Computed values

MgZnO2 (Pmc21) with 6.25% of the Mg sites occupied by Sn (1.3×10²¹ cm⁻³), non-SOC calculation, ordered alloy host at its undoped r2SCAN lattice constants, periodic neutral impurity array
functional: r²SCAN
remark: not checked against measurements
calculated band center of the Sn s-derived in-gap state above the valence band edge: 1.50 eV
calculated Sn s in-gap band minimum above the valence-band edge: 1.28 eV
calculated maximum energy of the Sn s-like band in the gap above the valence band edge: 1.54 eV
Sn s gap-state filling: 100 %
Sn share of the in-gap Sn s level: 29 %